DFT results

r2SCAN+U gives Pu2O2Cl5 in Cmmm a 6d-projected local density of states at the Fermi level per eV per plutonium atom of 0.005, a 5f-projected local density of states at the Fermi level per eV per plutonium atom of 0.12, a 2p-projected local density of states at the Fermi level per eV per oxygen atom of 0.050 and a 3p-projected local density of states at the Fermi level per eV per chlorine atom of 0.011.